First-principles data

crystal & space group & system & theory & remark & result & lab value \\
\hline
SrAgAs & #194 & temperature: 300, grain: 50 & Boltzmann equation in r²SCAN+rVV10 & - & mean lattice thermal conductivity at 300 K by the Boltzmann equation in r2SCAN 2.73 W/(m K); lattice thermal conductivity in its worst direction at 300 K by the Boltzmann equation in r2SCAN 2.27 W/(m K); ratio of the best direction's lattice thermal conductivity to the worst's at 300 K by the Boltzmann equation in r2SCAN 1.30; mean width of the phonons, as a share of their frequency, at 300 K by the Boltzmann equation in r2SCAN 1.94 %; share of the lattice thermal conductivity that is tunnelling between modes at 300 K by the Boltzmann equation in r2SCAN 3.06 %; mean lattice thermal conductivity in r2SCAN with dispersion forces at 300 K in grains of 50 nm 1.8 W/(m K) & - \\
La2CuThO6 & P4/mmm & - & DFT-HSE06 & - & calculated least direct gap 2.45 eV & - \\
ScAl$_{7}$As & #129 & - & DFT-r2SCAN & - & magnetic moment 0.00 μB/atom & - \\
La$_{2}$Sc$_{2}$Sb$_{3}$Te & #166 & spin-orbit: if heavy & Eliashberg theory (on r²SCAN's linear response, with PBEsol's spin-orbit correction) & - & superconducting temperature by isotropic Eliashberg theory in r2SCAN, with any correction for spin-orbit coupling 0.0 K; superconducting temperature by anisotropic Eliashberg theory in r2SCAN, with any correction for spin-orbit coupling 0.0 K; electron-phonon coupling λ in r2SCAN, with any correction for spin-orbit coupling 0.19; logarithmic mean energy of the phonons that couple in r2SCAN, with any correction for spin-orbit coupling 13.4 meV; Sommerfeld coefficient γ in r2SCAN, with any correction for spin-orbit coupling 6.51 mJ/(mol K²); product of λ and the phonons' mean square energy 47 meV² & - \\
NaGeTaO$_{5}$ & #15 & (100) surface & r²SCAN+rVV10 & - & surface energy 1.24 J/m2 & - \\
La$_{6}$MgIn & #187 & - & DFT-r2SCAN & - & bulk modulus 30 GPa & - \\
Ac$_{4}$IrCTeI & #156 & - & DFT-r2SCAN & - & magnetic moment 0.00 μB/atom & - \\
Y$_{4}$Se$_{3}$S & #123 & - & r²SCAN+rVV10 & - & volume 23.0 Å³/atom & - \\
CsInTe$_{2}$ & #15 & - & DFT-HSE06 & - & calculated least direct gap 2.31 eV & - \\
Mg$_{5}$Pd$_{5}$Sb & #25 & - & r²SCAN+rVV10 & - & shear modulus 29 GPa; Young's modulus 79 GPa & - \\
OsAl$_{2}$ & #180 & - & DFT-r2SCAN & - & calculated least direct gap 0.93 eV & - \\
Cu$_{3}$Sc$_{3}$Te$_{2}$Se$_{4}$ & #157 & temperature: 300 & Boltzmann equation in PET-MAD, on a structure that the potential relaxed and DFT didn't & - & mean lattice thermal conductivity at 300 K by the Boltzmann equation in a learned potential 2.37 W/(m K); lattice thermal conductivity in its best direction at 300 K by the Boltzmann equation in a learned potential 2.61 W/(m K); lattice thermal conductivity in its worst direction at 300 K by the Boltzmann equation in a learned potential 1.89 W/(m K); ratio of the best direction's lattice thermal conductivity to the worst's at 300 K by the Boltzmann equation in a learned potential 1.39; mean lattice thermal conductivity with one isotope of each element at 300 K by the Boltzmann equation in a learned potential 2.38 W/(m K); mean width of the phonons, as a share of their frequency, at 300 K by the Boltzmann equation in a learned potential 3.70 % & - \\
Cd2SeS & I-42d & - & DFT-HSE06 & - & calculated least direct gap 1.75 eV & - \\
manganese(II) fluoride (MnF$_{2}$) & #87 & temperature: 300 & Boltzmann equation in PET-OMat, on a structure that the potential relaxed and DFT didn't & - & share of the lattice thermal conductivity that is tunnelling between modes at 300 K by the Boltzmann equation in a learned potential 10.03 %; share of the heat-carrying phonons' scattering that is by four-phonon collisions at 300 K by the Boltzmann equation in a learned potential 13.4 %; free path beyond which half of the heat is carried at 300 K by the Boltzmann equation in a learned potential 13.3 nm; lattice thermal conductivity along a at 300 K by the Boltzmann equation in a learned potential 1.92 W/(m K); lattice thermal conductivity along b at 300 K by the Boltzmann equation in a learned potential 1.92 W/(m K); lattice thermal conductivity along c at 300 K by the Boltzmann equation in a learned potential 7.15 W/(m K) & MnF2 (P42/mnm): thermal conductivity = 7.7 W/(m K) (single crystal, along a, 300 K) \\
copper(I) borate (Cu$_{3}$BO$_{3}$) & #167 & - & DD-r²SCANH with spin-orbit coupling & - & calculated band gap 2.27 eV & - \\
Hf$_{2}$Nb$_{9}$Tc & #25 & - & DFT-PBEsol & - & logarithmic mean energy of the phonons that couple, with spin-orbit coupling 13.8 meV; London penetration depth without defects, with spin-orbit coupling 54 nm; coherence length without defects, with spin-orbit coupling 17 nm; spread of the superconducting gap over the Fermi surface, with spin-orbit coupling 25 %; product of λ and the phonons' mean square energy, with spin-orbit coupling 317 meV² & - \\
HfGe2N4 & R-3m & - & HSE06+D3 & - & calculated band gap 2.66 eV & - \\
PrAu₃In₂ & P6₃/mmc & - & DFT-PBEsol & - & shear modulus 29 GPa; Young's modulus 78 GPa & - \\
K3NbO4 & P2/c & - & DFT-HSE06 & - & calculated least direct gap 5.40 eV & - \\
LaAsS & Pnma & temperature: 300 & Boltzmann equation in PET-MAD, on a structure that the potential relaxed and DFT didn't & - & share of the lattice thermal conductivity that is tunnelling between modes at 300 K by the Boltzmann equation in a learned potential 4.38 %; share of the heat-carrying phonons' scattering that is by four-phonon collisions at 300 K by the Boltzmann equation in a learned potential 5.9 %; free path beyond which half of the heat is carried at 300 K by the Boltzmann equation in a learned potential 17.9 nm; lattice thermal conductivity along a at 300 K by the Boltzmann equation in a learned potential 4.06 W/(m K); lattice thermal conductivity along b at 300 K by the Boltzmann equation in a learned potential 4.58 W/(m K); lattice thermal conductivity along c at 300 K by the Boltzmann equation in a learned potential 2.35 W/(m K) & - \\
Co$_{3}$Ni & #221 & (111) surface & DFT-r2SCAN & - & work function 4.98 eV & - \\
BaSr$_{3}$Pd$_{2}$O$_{6}$ & #25 & - & DFT-r2SCAN & - & density 6.24 g/cm³; energy above competing phases 14 meV/atom; cohesive energy 4.97 eV/atom & - \\
CsCdP & I41/acd & - & r²SCAN+rVV10 & - & bulk modulus 28 GPa & - \\
Ba$_{4}$Al$_{6}$O$_{13}$ & #217 & temperature: 300 & Boltzmann equation in PET-MAD, on a structure that the potential relaxed and DFT didn't & - & mean lattice thermal conductivity at 300 K by the Boltzmann equation in a learned potential 1.49 W/(m K); lattice thermal conductivity in its best direction at 300 K by the Boltzmann equation in a learned potential 1.49 W/(m K); lattice thermal conductivity in its worst direction at 300 K by the Boltzmann equation in a learned potential 1.49 W/(m K); ratio of the best direction's lattice thermal conductivity to the worst's at 300 K by the Boltzmann equation in a learned potential 1.00; mean lattice thermal conductivity with one isotope of each element at 300 K by the Boltzmann equation in a learned potential 1.50 W/(m K); mean width of the phonons, as a share of their frequency, at 300 K by the Boltzmann equation in a learned potential 5.01 % & - \\
CoNi$_{2}$Ga$_{2}$Ge & #63 & - & phonons alone in r²SCAN, at 300 K & - & mean free path of electrons at 300 K in r2SCAN, with any correction for spin-orbit coupling 16.3 nm; phonon-limited resistivity at 300 K 8.36 μΩ cm & - \\
V$_{2}$O$_{2}$ClF & #87 & - & r²SCAN+U & the magnetic order is undecided & largest atomic moment 1.53 μB; magnetisation 0.55 T; lead of parallel spins over the best other order 0.7 meV per magnetic atom & - \\
La$_{2}$YTa$_{3}$O$_{12}$ & #15 & - & a learned potential, harmonic, on a structure that the potential relaxed and DFT didn't & - & lowest optical phonon at Γ (negative if imaginary) by a learned potential 74 cm⁻¹; highest phonon at Γ without the LO shift by a learned potential 827 cm⁻¹; lowest phonon among the waves that double the cell (negative if imaginary) by a learned potential 51 cm⁻¹; top of the phonon spectrum by a learned potential 852 cm⁻¹; ratio of the lowest phonon gap's upper edge to its lower (1 if there is no gap) by a learned potential 1.01 & - \\
thiospinel ZnCo$_{2}$S$_{4}$ & - & (311) surface, non-spin-polarized & DFT-r2SCAN & may be polar & surface energy 1.05 J/m2 & - \\
Nb$_{19}$Ge$_{5}$ & #147 & (10$\bar{1}$4) surface & DFT-r2SCAN & - & work function 3.83 eV & - \\
Tl3VSe4 & Pnma & - & DFT-r2SCAN & - & shear modulus 6 GPa; Young's modulus 16 GPa & - \\
K$_{3}$Na$_{3}$Ni$_{4}$O$_{8}$ & #1 & temperature: 300 & Boltzmann equation in the hybrid HSE06 & without scattering by spins & mean lattice thermal conductivity at 300 K by the Boltzmann equation in HSE06 1.84 W/(m K); lattice thermal conductivity in its worst direction at 300 K by the Boltzmann equation in HSE06 0.71 W/(m K); ratio of the best direction's lattice thermal conductivity to the worst's at 300 K by the Boltzmann equation in HSE06 4.23 & - \\
germanium phosphide (GeP) & #160 & - & DFT-r2SCAN & - & density 3.76 g/cm³; energy above competing phases 6 meV/atom; cohesive energy 3.65 eV/atom & GeP (tetragonal high-pressure phase (distorted NaCl), quenched, I4mm): density = 4.9 g/cm³ (X-ray density) \\